LuScTi4Co6 (I4/mmm), at 5 GPa
functional: r2SCAN
volume strain ε<sub>V</sub>: -3.348 %

monoclinic In<sub>3</sub>Se<sub>2</sub>S<sub>2</sub> (C2/m)
functional: PBEsol
bulk modulus B<sub>0</sub>: 46 GPa

Pd3Hg (I4/mmm), on the lattice of Pd3In
functional: HSE06
D(E) averaged from about 0.2 eV below to about 0.2 eV above E<sub>F</sub>: 0.337 states/eV per atom
average electron speed at the Fermi level: 2.985 10⁵ m/s

rhombohedral CdHg<sub>4</sub>S<sub>2</sub>Se<sub>3</sub> (R3m)
functional: r2SCAN
remark: without LO-TO splitting
highest optical phonon frequency at Γ: 256 1/cm

trigonal Rh<sub>3</sub>Zn<sub>2</sub>Sb (P-3m1)
functional: OFR2
V/N: 14.4 A^3/atom

rhombohedral Al<sub>4</sub>PAsSb<sub>2</sub> (R3m)
functional: r2SCAN+rVV10
effective mass of electrons: 0.35 m0

Sr2ScNbO6 (Fm-3m)
functional: HSE06
formation energy per atom: -3.28 eV atom⁻¹

tetragonal MgCdSi<sub>2</sub>P<sub>4</sub> (I-4)
functional: HISS
Θ<sub>D</sub> (elastic): 452.7 K

trigonal Cu<sub>2</sub>ZrAs<sub>2</sub> (P-3m1)
functional: SOGGA11
remark: without LO-TO splitting
highest optical phonon frequency at Γ: 226 1/cm

hexagonal LaIrP (P6<sub>3</sub>/mmc)
functional: HSE06
remark: doubtful: the average over energy may be far from the value at the Fermi level itself, and can even change the other way
D(E) averaged from about 0.2 eV below to about 0.2 eV above E<sub>F</sub>: 0.696 states/eV per atom

PtNiO4 (C2/m)
functional: rVV10
formation energy per atom: -0.72 eV atom⁻¹

triclinic HgAl<sub>2</sub>SeTe<sub>3</sub> (P1)
functional: HSE06
formation energy per atom: -0.59 eV atom⁻¹

tetragonal Cu<sub>2</sub>MnSbS<sub>4</sub> (I-42m)
functional: MACE-MPA-0 (machine-learned potential)
G<sub>H</sub>: 3.62 GPa
Young's modulus E in the Hill approximation: 10.64 GPa
C11: 71.10 GPa
C12: 56.28 GPa
C13: 52.06 GPa
C33: 61.95 GPa

rhombohedral Ca<sub>2</sub>PI (R-3m)
functional: LDA
C33: 62.73 GPa
C44: 24.94 GPa
ν<sub>VRH</sub>: 0.240
polycrystalline P-wave velocity: 4.574 km s⁻¹
speed of sound (shear waves, polycrystal): 2.675 km s⁻¹
Θ<sub>D</sub> (elastic): 293.1 K

rhombohedral Pt<sub>3</sub>Te<sub>5</sub>Se (R3)
functional: rVV10
formation energy per atom: -0.34 eV atom⁻¹

tetragonal MgZnS<sub>2</sub> (I-42d)
functional: OFR2
calculated band gap: 2.96 eV

GeH3Cl (Cmc21), at 4 GPa
functional: HSE06+D3
calculated band gap: 5.89 eV

Nb2N (R-3m)
functional: LDA
V/N: 13.4 A^3/atom

triclinic Au<sub>2</sub>HPS<sub>4</sub> (P1)
functional: PET-MAD-S 1.6 (machine-learned potential)
bulk modulus B<sub>0</sub>: 6 GPa

trigonal ZrTa<sub>2</sub>Rh<sub>9</sub> (P-3m1), -2% uniaxial strain along [11-20]
functional: PBEsol
D(E) averaged from about 0.4 eV below to about 0.4 eV above E<sub>F</sub>: 0.674 states/eV per atom
energy difference ΔE with respect to the unstrained lattice: 8.187 meV per atom
uniaxial normal stress (compression negative): -9.219 GPa

orthorhombic GaAl<sub>3</sub>N<sub>2</sub>Sb<sub>2</sub> (Cmm2)
functional: HISS
D(E) averaged from about 0.2 eV below to about 0.2 eV above E<sub>F</sub>: 0.148 states/eV per atom

Cd3InGa2P3Se3 (Cm)
functional: PBEsol
effective mass of electrons: 0.06 m0

orthorhombic Cs<sub>2</sub>CaTe<sub>2</sub> (Ibam)
functional: LMBJ
effective mass of electrons: 1.93 m0

triclinic AgInBr<sub>2</sub>I<sub>2</sub> (P1)
functional: HSE06
calculated band gap: 3.16 eV

tetragonal RbNaMg<sub>2</sub>Sb<sub>2</sub> (P4mm)
functional: TPSS
V/N: 32.8 A^3/atom

tetragonal Cu<sub>2</sub>AlBSe<sub>4</sub> (I-4), +3% uniaxial strain along [001], other dimensions held
functional: r2SCAN
frequency of the lowest Γ-point optical mode (negative values denote imaginary frequencies): 71.91 1/cm

rhombohedral CsOsF<sub>6</sub> (R-3)
functional: vdW-DF-cx
maximum atom-resolved spin moment: 2.166 Bohr magnetons

rhombohedral InGa<sub>3</sub>AlP<sub>5</sub> (R3m)
functional: SevenNet-l3i5 (machine-learned potential)
C44: 32.03 GPa
ν<sub>VRH</sub>: 0.270
estimated Vickers hardness (empirical correlation): 5.548 GPa
polycrystalline P-wave velocity: 5.509 km s⁻¹
speed of sound (shear waves, polycrystal): 3.092 km s⁻¹
Θ<sub>D</sub> (elastic): 366.4 K

hexagonal V<sub>3</sub>Mo<sub>3</sub>Ge<sub>2</sub>Si (P-62m)
functional: r2SCAN+SOC
V/N: 14.4 A^3/atom

TaRh (P4/mmm)
functional: MACE-MPA-0 (machine-learned potential)
frequency of the lowest Γ-point optical mode (negative values denote imaginary frequencies): 84.27 1/cm

cubic Ba<sub>2</sub>MgSeO<sub>6</sub> (Fm-3m)
functional: HSE06
V/N: 12.5 A^3/atom

Sr2SiF8 (C2/m)
functional: HSE06
lattice parameter along the a axis: 9.712 Å
unit cell dimension b: 7.406 Å
unit cell dimension c: 4.659 Å
density: 3.737 g cm⁻³
average nearest-neighbour interatomic distance: 1.942 Å
cell angle beta (conventional cell): 109.6 °